At the DFT-r2SCAN level, an O atom (bonded to 2 Ga and 1 Zn; 3.30 Å from the defect) at an O vacancy holding one H (charge +1; as H on metal; the missing O was bonded to 1 In and 2 Zn; nearest metals Zn at 2.0 Å, In at 2.1 Å, Zn at 2.3 Å, Ga at 2.8 Å and Ga at 3.0 Å) in amorphous InGaZnO4 (a-InGaZnO4) (remark: not checked against measurements; a learned potential made the glass; without the cell's charged background, about 0.2 eV higher per unit of positive charge; with the core hole its sign may differ) shows a ΔEB(O 1s, initial state) with respect to the pristine-film O average of 0.11 eV and an O 1s binding energy shift without final-state effects, relative to the same atom in the absence of the defect of 0.16 eV.